Simulation summary

aqueous transformation of the reactants HF and Sc(OH)2(OSc(OH)2(H2O))(H2O) into the products ScF(OH)2(H2O) and Sc(OH)3(H2O), 1 M undissociated species in pure water, implicit solvent only
functional: LC-ωPBE-D3(BJ)/SMD//B3LYP-D4
remark: checked against only a few measurements; the continuum hydrates HF too weakly
Gibbs free energy change for the reaction at 25 °C: -29.9 kJ mol⁻¹

reaction HF + SiH2(SiH3)2 → SiH2F(SiH3) + SiH4 in aqueous solution, 1 M undissociated species in pure water, implicit solvent only
functional: ωB97M-V/C-PCM//B3LYP-D4
remark: checked against only a few measurements
Gibbs free energy change for the reaction at 25 °C: -106.2 kJ mol⁻¹

reaction H2O + GeH3(GeH3) → GeH4 + GeH3(OH) in aqueous solution, 1 M undissociated species in pure water, implicit solvent only
functional: DLPNO-CCSD(T)/CBS//B3LYP-D4 plus ωB97M-V/SMD solvation
remark: checked against only a few measurements
Gibbs free energy change for the reaction at 25 °C: 9.5 kJ mol⁻¹

step [Al(OH)3(NH2)]⁻ + H2O → [Al(OH)4]⁻ + NH3 in aqueous medium, 1 M undissociated species in pure water, implicit solvent only
functional: DLPNO-CCSD(T)/CBS//B3LYP-D4 plus ωB97M-V/SMD solvation
remark: checked against only a few measurements
Gibbs free energy change for the reaction at 25 °C: -74.1 kJ mol⁻¹

the aqueous reaction Br2 + GaCl2(SbH2)(H2O) → SbH2Br + GaBrCl2(H2O), undissociated molecules at 1 mol/L in pure water, no explicit solvent
functional: r2SCAN-D4/SMD//B3LYP-D4
remark: checked against only a few measurements
Gibbs free energy change for the reaction at 25 °C: -243.0 kJ mol⁻¹

aqueous reaction Si(OH)(NH2)2(N(SiH3)2) + H3PO4 → Si(OH)(NH2)2(OP(O)(OH)2) + SiH3(NHSiH3), 1 M undissociated species in pure water, implicit solvent only
functional: ωB97M-V/SMD//B3LYP-D4
remark: checked against only a few measurements
Gibbs free energy change for the reaction at 25 °C: -62.6 kJ mol⁻¹
electronic energy change of the reaction: -65.4 kJ mol⁻¹

the aqueous reaction H2O + In(OH)2(NHIn(OH)2(H2O))(H2O) → In(OH)2(NH2)(H2O) + In(OH)3(H2O), undissociated molecules at 1 mol/L in pure water, no explicit solvent
functional: DLPNO-CCSD(T)/CBS//B3LYP-D4 plus ωB97M-V/SMD solvation
remark: checked against only a few measurements
Gibbs free energy change for the reaction at 25 °C: -7.6 kJ mol⁻¹

reaction HF + S(GeH3)(GeH2OH) → GeH2F(OH) + SH(GeH3) in aqueous solution, 1 M undissociated species in pure water, implicit solvent only
functional: ωB97M-V/C-PCM//B3LYP-D4
remark: checked against only a few measurements
Gibbs free energy change for the reaction at 25 °C: -21.9 kJ mol⁻¹

reaction CH3C(O)OOH + Si(OH)3(AsH2) → CH3COOH + Si(OH)3(OAsH2) in aqueous solution, 1 M undissociated species in pure water, implicit solvent only
functional: r2SCAN-D4/SMD//B3LYP-D4
remark: checked against only a few measurements
Gibbs free energy change for the reaction at 25 °C: -379.3 kJ mol⁻¹

the aqueous reaction H2O + SiH(OH)2(GeH3) → Si(OH)3(GeH3) + H2, undissociated molecules at 1 mol/L in pure water, no explicit solvent
functional: ωB97M-V/SMD//B3LYP-D4
remark: checked against only a few measurements
Gibbs free energy change for the reaction at 25 °C: -90.4 kJ mol⁻¹
electronic energy change of the reaction: -77.1 kJ mol⁻¹

reaction H2O + SiHF2(OH) → SiF2(OH)2 + H2 in aqueous solution, 1 M undissociated species in pure water, implicit solvent only
functional: ωB97M-V/SMD//B3LYP-D4
remark: checked against only a few measurements
Gibbs free energy change for the reaction at 25 °C: -86.0 kJ mol⁻¹
electronic energy change of the reaction: -72.6 kJ mol⁻¹

reaction H2O + SiH(OH)2(SiH3) → Si(OH)3(SiH3) + H2 in aqueous solution, 1 M undissociated species in pure water, implicit solvent only
functional: PBE0-D3(BJ)/SMD//B3LYP-D4
remark: checked against only a few measurements
Gibbs free energy change for the reaction at 25 °C: -84.4 kJ mol⁻¹

the aqueous reaction HF + GeHF(SiH3)2 → GeHF2(SiH3) + SiH4, undissociated molecules at 1 mol/L in pure water, no explicit solvent
functional: DLPNO-CCSD(T)/CBS//B3LYP-D4 plus ωB97M-V/SMD solvation
remark: checked against only a few measurements; the continuum hydrates HF too weakly
Gibbs free energy change for the reaction at 25 °C: -48.7 kJ mol⁻¹

transformation of Si(OH)3(NH2) plus H2SO4 into NH3 plus Si(OH)3(OS(O)2(OH)) under aqueous conditions, 1 M undissociated species in pure water, implicit solvent only
functional: r2SCAN-D4/SMD//B3LYP-D4
remark: checked against only a few measurements
Gibbs free energy change for the reaction at 25 °C: -32.2 kJ mol⁻¹

formation of Si(OH)4 and TiF(OH)3 from HF and Ti(OH)3(OSi(OH)3) in an aqueous medium, 1 M undissociated species in pure water, implicit solvent only
functional: ωB97M-V/SMD//B3LYP-D4
remark: checked against only a few measurements; the continuum hydrates HF too weakly
Gibbs free energy change for the reaction at 25 °C: -45.2 kJ mol⁻¹
electronic energy change of the reaction: -29.1 kJ mol⁻¹

transformation of Si(OH)3(NH2) plus H3PO4 into NH3 plus Si(OH)3(OP(O)(OH)2) under aqueous conditions, 1 M undissociated species in pure water, implicit solvent only
functional: LC-ωPBE-D3(BJ)/SMD//B3LYP-D4
remark: checked against only a few measurements
Gibbs free energy change for the reaction at 25 °C: -35.6 kJ mol⁻¹